Computed values

With r2SCAN, we obtain for a (015)-oriented TiPt2 surface (space group Immm, #71) a surface energy per unit area of 2.1 J/m^2.

With r2SCAN, we obtain for a (103)-oriented TaFeCo surface (space group Imma, #74) a surface energy per unit area of 2.8 J/m^2.

Calculations on a (001)-oriented Nd2Sc13Hf15N30 surface (space group C2/m, #12) with r2SCAN yield a surface energy per unit area of 2.3 J/m^2.

Calculations on a (110)-oriented InSe surface (space group Pnnm, #58) with r2SCAN+rVV10 yield a surface energy per unit area of 0.6 J/m^2.

With r2SCAN, we obtain for a (111)-oriented Mn3Al surface (space group I4/mmm, #139) a surface energy per unit area of 1.9 J/m^2.

With r2SCAN+rVV10, we obtain for the (011) surface of CrICl (space group Pmmn) a surface energy per unit area of 0.1 J/m^2.

With r2SCAN, we obtain for a (310)-oriented PdBi3 surface (space group Im-3, #204) a surface energy per unit area of 0.5 J/m^2.

With r2SCAN, we obtain for a (110)-oriented Cd2Zn4(NH2)3F9 surface (space group Cmc21, #36) a surface energy per unit area of 0.4 J/m^2.

Calculations on a (110)-oriented LiAlSiTe4 surface (space group I-4, #82) with r2SCAN+rVV10 yield a surface energy per unit area of 0.5 J/m^2.

Calculations on the (2-1-13) surface of (XeF2)(TeF6) (space group R-3, #148) with r2SCAN+rVV10 yield a surface energy per unit area of 0.1 J/m^2.

Calculations on a (100)-oriented PtRhSbTe3 surface (space group P21, #4) with r2SCAN+rVV10 yield a surface energy per unit area of 0.7 J/m^2.

Calculations on the (0001) surface of Sc3HfOs8 (space group P3m1) with r2SCAN yield a surface energy per unit area of 2.7 J/m^2.

With r2SCAN, we obtain for a (210)-oriented NiPt3Si4 surface (space group Pmn21, #31) (no spin) a surface energy per unit area of 1.3 J/m^2.

Calculations on a (100)-oriented rutile-type SiO2 surface with r2SCAN yield a surface energy per unit area of 1.3 J/m^2. In experiments on SiO2 (phase not stated), the mean surface energy is 0.287 J/m².

With r2SCAN, we obtain for a (101)-oriented Mg15BeSi16As32 surface (space group P-4, #81) a surface energy per unit area of 0.8 J/m^2.

With r2SCAN, we obtain for the (331) surface of LuSc2WRu4 (space group Fd-3m) a surface energy per unit area of 2.4 J/m^2.